First-principles data

compound	space group	theory	result
AgIr4Sc5	P4/mmm, No. 123	r²SCAN	incompressibility 146 GPa
Sc6C2O3N	C2/m, No. 12	r²SCAN	plasma energy ħω_p 3.88 eV; RMS Fermi velocity 6.83 ×10⁵ m/s; ρλ 22.6 ×10⁻¹⁶ Ω m²; ħω_p,min 3.68 eV; ωp,max 4.07 eV; product of bulk resistivity and mean free path (ρ0λ) along the optimal axis 20.5 ×10⁻¹⁶ Ω m²
In2Y6BO	Fm-3m, No. 225	r²SCAN	reflectivity at 450 nm 48 %; reflectivity at 550 nm 53 %; reflectivity at 633 nm 46 %; reflectivity at 650 nm 45 %
Np3CaK4O12	Im-3m, No. 229	r²SCAN	ΔEf -2.92 eV/atom
AgPdInO4	Imma	r²SCAN	valence-band separation Ev1 − Ev2 0.19 eV
Al3IrRu2Sc3	P-62m, No. 189	r²SCAN	V/N 16.9 Å³/atom
Pb2NaCsI6	R3, No. 146	r²SCAN+rVV10	Vzz(Cs) 4.62 ×10²¹ V/m²; ηQ(Cs) 0.00; Cs quadrupolar coupling magnitude 0.383 MHz; highest NQR transition frequency for Cs 0.082 MHz; Vzz(Na) 0.063 ×10²¹ V/m²; ηQ(Na) 0.00
NpCd3O6	R-3, No. 148	r²SCAN	electron band mass 25.00 m₀
Sn3PdRh2Sc3	P-62m, No. 189	r²SCAN	unscreened Drude plasma frequency ħω_p 3.05 eV; lowest bare plasma energy over all polarisations 1.83 eV; first (lowest) plasmon energy 12.87 eV; solar energy absorption of an opaque layer 47 %; visible transmittance T_vis at a film thickness of 10 nm 23 %; hyperbolic spectral bandwidth Δ(ħω) 0.41 eV
HgRb3Ge2Br9	P-3m1, No. 164	HSE06	calculated bandgap energy 1.04 eV
MoFeO4F	C2/c, No. 15	r²SCAN+U	E above hull 3 meV/atom; density ρ 3.87 g/cc
Rh6NbHf	P-6m2, No. 187	r²SCAN	absorptive part ε2 of the interband dielectric function averaged from 800 to 2500 nm 37
NiK2Sb2	Cmcm, No. 63	HSE06	calculated bandgap energy 1.11 eV
Zn3Ti5	P4/mmm, No. 123	r²SCAN	CIELAB lightness 80; redness (a*) 3; b* coordinate in CIELAB colour space 3; CIELAB chroma C* 4
VCl2F2	P2/c, No. 13	r²SCAN+U+rVV10	V 3d orbital occupancy per atom 3.0; occupied V 3d band center relative to the valence band maximum -3.42 eV; Cl 3p orbital occupancy per atom 5.2; occupied Cl 3p band center relative to the valence band maximum -2.43 eV; F 2p orbital occupancy per atom 5.5; occupied F 2p band center relative to the valence band maximum -5.18 eV
CuTe2	Pnnm	r²SCAN+rVV10	electronic density of states at the Fermi level N(EF) 0.50 per eV per atom
FeVNb2	P4/mmm, No. 123	r²SCAN	Vzz(Nb) 1.75 ×10²¹ V/m²; ηQ(Nb) 0.81; Nb quadrupolar coupling magnitude 13.5 MHz; highest NQR transition frequency for Nb 2.13 MHz; Vzz(V) -1.95 ×10²¹ V/m²; ηQ(V) 0.00
TlSbF4	P21/c	r²SCAN	E above hull 0.0 meV/atom; atomisation energy per atom 3.69 eV/atom; density ρ 6.26 g/cc; formation energy with SOC -2.295 eV/atom
ZrLa3P5	P6_3/mcm, No. 193	r²SCAN	reflectivity at 450 nm 43 %; reflectivity at 550 nm 43 %; reflectivity at 633 nm 43 %; reflectivity at 650 nm 43 %
PdIrMg2	P4/mmm, No. 123	r²SCAN	ε″ (interband, 0.5 eV) 32; ε″ (interband, 0.75 eV) 31; ε″ (interband, 1 eV) 24; ε″ (interband, 1.25 eV) 21; ε″ (interband, 1.5 eV) 21; ε″ (interband, 2 eV) 19
PtRh2Co2	C2/m, No. 12	r²SCAN	total DOS at the Fermi energy calculated with SOC 0.96 per eV per atom; E_coh (SOC) 5.00 eV/atom
SnCr4Te8	R-3m, No. 166	r²SCAN+rVV10	modulus of the Te atomic spin moment with SO coupling 0.17 Bohr magnetons; total spin moment M_spin with spin–orbit coupling (SOC) 11.27 μB per formula unit
MoTa8	I4/mmm, No. 139	r²SCAN	plasma energy ħω_p 6.58 eV; RMS Fermi velocity 5.24 ×10⁵ m/s; ρλ 6.35 ×10⁻¹⁶ Ω m²; ħω_p,min 5.89 eV; ωp,max 7.78 eV; product of bulk resistivity and mean free path (ρ0λ) along the optimal axis 4.34 ×10⁻¹⁶ Ω m²
Cu3In2P4O16	P2_1/c, No. 14	r²SCAN shifted to the HSE06 gap	long-wavelength index of refraction 1.72; high-frequency dielectric constant ε∞ 2.96; refractive index at a wavelength of 589 nm 1.75; long-wavelength Δn 0.068; double refraction for 589 nm light 0.077; Abbe value 37
CuBa2TeS5	Cmc2_1, No. 36	r²SCAN+rVV10	Te 5p orbital occupancy per atom 3.0; S 3p orbital occupancy per atom 5.0; occupied S 3p band center relative to the valence band maximum -2.28 eV
Na2TeI6	R-3, No. 148	r²SCAN shifted to the HSE06 gap + spin-orbit coupling	long-wavelength index of refraction 2.58; high-frequency dielectric constant ε∞ 6.67; refractive index at a wavelength of 589 nm 3.33; long-wavelength Δn 0.058; double refraction for 589 nm light 0.118; absorption threshold for vertical transitions at α = 1 μm⁻¹ 2.26 eV
VZrKF7	Pnna, No. 52	HSE06	calculated bandgap energy 3.43 eV
Fe2Cs4O5	C2/c, No. 15	r²SCAN+U	VB1–VB2 splitting in the spin channel of the VBM 0.00 eV
Li4FeO9P2	C2/m, No. 12	r²SCAN+U	magnetic moment at the Fe site 3.38 Bohr magnetons
VK2S2F	P-3m1, No. 164	r²SCAN shifted to the HSE06 gap	long-wavelength index of refraction 2.23; high-frequency dielectric constant ε∞ 4.99; refractive index at a wavelength of 589 nm 3.06; long-wavelength Δn 0.608; double refraction for 589 nm light 2.230; absorption threshold for vertical transitions at α = 1 μm⁻¹ 2.16 eV
Fr2HgH4	Pnma	r²SCAN	mean Bader basin volume V_Bader of Fr 45.1 Å³; mean Bader basin volume V_Bader of Hg 29.6 Å³; mean Bader basin volume V_Bader of H 13.6 Å³
AlPt3Pd6	P2_1/m, No. 11	r²SCAN	electronic density of states at the Fermi level N(EF) 1.07 per eV per atom